Computed values

amorphous InGaZnO4, O atom (bonded to 2 In, 1 Ga and 1 Zn; 3.15 Å from the defect) at an O vacancy (charge +2; the missing O was bonded to 1 In and 2 Ga; nearest metals Ga at 1.9 Å, Ga at 2.2 Å, In at 2.3 Å, Zn at 2.8 Å and Zn at 2.9 Å); LAK on r2SCAN geometries (remark: such values missed their lab check; a learned potential made the glass); quadrupole coupling C_Q of ¹⁷O -1.20 MHz
amorphous In-Ga-Zn oxide (In:Ga:Zn = 1:3:2), O atom (bonded to 1 In and 2 Ga; 2.70 Å from the defect) at interstitial H (charge -1; as H on metal; nearest metals Zn at 1.8 Å, In at 1.8 Å, Ga at 2.6 Å, Zn at 2.9 Å and Zn at 3.0 Å); HSE06 on r2SCAN geometries (remark: such values missed their lab check; a learned potential made the glass; usually not the lowest form at this charge); quadrupole coupling C_Q of ¹⁷O 5.90 MHz
amorphous Ga2O3, O atom (bonded to 3 Ga; 2.70 Å from the defect) at an O vacancy holding one H (charge -1; as H on metal; the missing O was bonded to 3 Ga; nearest metals Ga at 1.1 Å, Ga at 1.6 Å, Ga at 2.5 Å, Ga at 3.1 Å and Ga at 3.4 Å); r2SCAN (remark: such values missed their lab check; a learned potential made the glass; metals trap two of the electrons, and in HSE06 such forms are almost never as stable as charge +1); quadrupole coupling C_Q of ¹⁷O 5.80 MHz; field-gradient asymmetry η 0.28
amorphous mixed oxide of indium, gallium and zinc in the atomic proportions 5:1:3, O atom (bonded to 1 In, 1 Ga and 2 Zn at 1.84 to 2.12 Å), quenched sample no. 4, free of defects; r2SCAN with semicore states (remark: such values missed their lab check; a learned potential made the glass); quadrupole coupling C_Q of ¹⁷O -2.50 MHz
amorphous mixed oxide of indium, gallium and zinc in the atomic proportions 1:2:1, O atom (bonded to 1 Ga and 2 Zn; 2.99 Å from the defect) at interstitial H (charge -1; as a hydroxyl; nearest metals Ga at 2.5 Å, Ga at 2.6 Å, Ga at 2.9 Å, Ga at 3.0 Å and Zn at 3.2 Å); HSE06 on r2SCAN geometries (remark: such values missed their lab check; a learned potential made the glass; metals trap two of the electrons, and in HSE06 such forms are almost never as stable as charge +1); quadrupole coupling C_Q of ¹⁷O 5.75 MHz
amorphous In-Ga-Zn oxide (In:Ga:Zn = 1:1:2), O atom (bonded to 2 In and 2 Ga; 3.09 Å from the defect) at an O vacancy holding one H (charge -1; as H on metal; the missing O was bonded to 2 Ga and 1 Zn; nearest metals In at 1.8 Å, Zn at 2.1 Å, Ga at 2.7 Å, In at 3.0 Å and Ga at 3.1 Å); HSE06 on r2SCAN geometries (remark: such values missed their lab check; a learned potential made the glass; it may ionize in a larger cell; metals trap two of the electrons, and in HSE06 such forms are almost never as stable as charge +1); quadrupole coupling C_Q of ¹⁷O 1.65 MHz
indium gallium oxide (amorphous, 1 In per 5 Ga), O atom (bonded to 3 Ga at 1.84 to 2.07 Å), quenched sample no. 1, free of defects; r2SCAN (remark: such values missed their lab check; a learned potential made the glass); quadrupole coupling C_Q of ¹⁷O -3.85 MHz; field-gradient asymmetry η 0.69
amorphous mixed oxide of indium, gallium and zinc in the atomic proportions 3:1:2, O atom (bonded to 1 In, 1 Ga and 1 Zn; to 2 In, 1 Ga and 1 Zn without the defect; 2.81 Å from the defect) at an O vacancy (charge 0; the missing O was bonded to 1 In, 2 Ga and 1 Zn; nearest metals In at 1.7 Å, Ga at 2.0 Å, Zn at 2.1 Å, Ga at 2.2 Å and In at 3.7 Å); r2SCAN (remark: such values missed their lab check; a learned potential made the glass; it may ionize in a larger cell); quadrupole coupling C_Q of ¹⁷O 3.96 MHz; field-gradient asymmetry η 0.75
amorphous mixed oxide of indium, gallium and zinc in the atomic proportions 3:1:1, O atom (bonded to 2 In and 1 Ga; 3.73 Å from the defect) at an O vacancy holding two H (charge +2; as one H on metal and a hydroxyl; the missing O was bonded to 2 In and 2 Zn; nearest metals In at 2.0 Å, Zn at 2.2 Å, In at 2.4 Å, Zn at 2.7 Å and Zn at 3.1 Å); r2SCAN (remark: such values missed their lab check; a learned potential made the glass); quadrupole coupling C_Q of ¹⁷O 5.94 MHz; field-gradient asymmetry η 0.56
amorphous mixed oxide of indium, gallium and zinc in the atomic proportions 4:1:1, O atom (bonded to 3 In and 1 Zn; 3.21 Å from the defect) at interstitial H (charge -1; as a hydroxyl; nearest metals In at 2.4 Å, In at 2.5 Å, In at 2.8 Å, In at 2.9 Å and In at 2.9 Å); HSE06 on r2SCAN geometries (remark: such values missed their lab check; a learned potential made the glass; it may ionize in a larger cell; metals trap two of the electrons, and in HSE06 such forms are almost never as stable as charge +1; includes a lasting rearrangement of the glass); quadrupole coupling C_Q of ¹⁷O 1.56 MHz
amorphous In2O3, O atom (bonded to 4 In at 2.11 to 2.36 Å), defect-free, quenched sample 1; LAK on r2SCAN geometries (remark: such values missed their lab check; a learned potential made the glass); quadrupole coupling C_Q of ¹⁷O 3.08 MHz
indium zinc oxide (amorphous, 1 In per 2 Zn), O atom (bonded to 2 In and 2 Zn; 3.37 Å from the defect) at interstitial H (charge -1; as a hydroxyl; nearest metals Zn at 2.3 Å, Zn at 2.6 Å, Zn at 2.6 Å, Zn at 2.6 Å and Zn at 2.7 Å); HSE06 on r2SCAN geometries (remark: such values missed their lab check; a learned potential made the glass; it may ionize in a larger cell; metals trap two of the electrons, and in HSE06 such forms are almost never as stable as charge +1); quadrupole coupling C_Q of ¹⁷O 1.50 MHz
amorphous In-Ga-Zn oxide (In:Ga:Zn = 2:1:1), O atom (bonded to 2 In, 1 Ga and 1 Zn at 1.91 to 2.17 Å), defect-free, quenched sample 2; HSE06 on r2SCAN geometries (remark: such values missed their lab check; a learned potential made the glass); quadrupole coupling C_Q of ¹⁷O -3.27 MHz
amorphous mixed oxide of indium, gallium and zinc in the atomic proportions 1:1:4, O atom (bonded to 1 In, 1 Ga and 1 Zn; 3.14 Å from the defect) at interstitial H (charge -1; as a hydroxyl; nearest metals Zn at 2.4 Å, Zn at 2.6 Å, Zn at 2.6 Å, Ga at 2.7 Å and In at 2.7 Å); LAK on r2SCAN geometries (remark: such values missed their lab check; a learned potential made the glass; the structure isn't a minimum in HSE06; it may ionize in a larger cell; metals trap two of the electrons, and in HSE06 such forms are almost never as stable as charge +1); quadrupole coupling C_Q of ¹⁷O 4.91 MHz
amorphous mixed oxide of indium, gallium and zinc in the atomic proportions 4:2:3, O atom (bonded to 1 In and 2 Zn; to 1 In and 3 Zn without the defect; 2.92 Å from the defect) at an O vacancy holding one H (charge +1; as H on metal; the missing O was bonded to 3 In and 1 Zn; nearest metals In at 2.1 Å, In at 2.3 Å, Zn at 2.3 Å, In at 2.4 Å and Zn at 3.2 Å); LAK on r2SCAN geometries (remark: such values missed their lab check; a learned potential made the glass); quadrupole coupling C_Q of ¹⁷O 3.97 MHz
amorphous mixed oxide of indium, gallium and zinc in the atomic proportions 1:4:1, O atom (bonded to 1 Ga and 2 Zn at 1.80 to 1.99 Å), quenched sample no. 2, free of defects; r2SCAN (remark: such values missed their lab check; a learned potential made the glass); quadrupole coupling C_Q of ¹⁷O 3.65 MHz; field-gradient asymmetry η 0.19